## hexagonal Al7 Ir5 Y6 [P6₃/mcm, hexagonal]
r2SCAN results
unscreened plasma energy of free electrons: 1.70 eV
least unscreened plasma energy over polarisations: 1.51 eV
lowest plasmon: 16.45 eV
sunlight absorbed by an opaque piece: 47 %
daylight through a 10 nm film: 25 %
width of hyperbolic range: 0.00 eV

## orthorhombic B8 Cr2 Sc1 Y1 [Pmc2₁, orthorhombic]
r2SCAN results
states at the Fermi level per eV per atom of its element (Y 4d): 0.077
states at the Fermi level per eV per atom of its element (Sc 3d): 0.094
states at the Fermi level per eV per atom of its element (Cr 3d): 0.10
states at the Fermi level per eV per atom of its element (B 2p): 0.012

## hexagonal Al1 Cs1 F4 [P6̄2m, hexagonal]
r2SCAN results
field gradient Vzz (Cs): -4.15 ×10²¹ V/m²
field gradient's asymmetry (Cs): 0.91
quadrupole coupling size (Cs): 0.344 MHz
highest NQR line (Cs): 0.067 MHz
field gradient Vzz (Al): 1.83 ×10²¹ V/m²
field gradient's asymmetry (Al): 0.23

## orthorhombic C₈H₁₆CuIN₂ [C222₁, orthorhombic]
r2SCAN+rVV10 results
electron density of states mass: 1.7 m_e
effective density of conduction states at 300 K: 5.8e+19 per cm³
distance to the next conduction band: 0.38 eV
hole mass: 3.3 m_e
hole density of states mass: 4.7 m_e
effective density of valence states at 300 K: 2.6e+20 per cm³

## monoclinic Au1 Br8 Mn2 [C2/m, monoclinic]
r2SCAN+U+rVV10 results
resistivity times mean free path along worst axis: 733 ×10⁻¹⁶ Ω m²
spin polarisation of current: 100 %

## Ca2Pd4AlGe3 [P-4m2]
r2SCAN results
volume: 18.6 Å³ per atom

## monoclinic Cl8 Sc5 [C2/m, monoclinic]
r2SCAN+rVV10 results
bulk modulus: 28 GPa

## monoclinic Al2 Ba2 Zn3 [C2/m, monoclinic]
r2SCAN results
resistivity times mean free path along worst axis: 23.0 ×10⁻¹⁶ Ω m²

## monoclinic La4 Ru1 S2 Se1 [P2/m, monoclinic]
r2SCAN+rVV10 results
colour CIELAB (L*): 65
colour CIELAB (a*): -5
colour CIELAB (b*): -2
colour CIELAB (C*): 6

## trigonal Ca1 Ni3 Sr1 [P3m1, trigonal]
r2SCAN+rVV10 results
states at the Fermi level per eV per atom of its element (Sr 4d): 0.34
states at the Fermi level per eV per atom of its element (Ca 3d): 0.21
states at the Fermi level per eV per atom of its element (Ni 3d): 0.72

## CaCdFeF6 [P42nm]
r2SCAN+U results
electron mass (in the ab plane): 0.57 m_e
electron mass (along c): 0.54 m_e

## monoclinic Pd4 Pt3 [C2/m, monoclinic]
r2SCAN results
nearest neighbours (Pd–Pd): 2.58 Å
nearest neighbours (Pd–Pt): 2.61 Å
nearest neighbours (Pt–Pt): 2.63 Å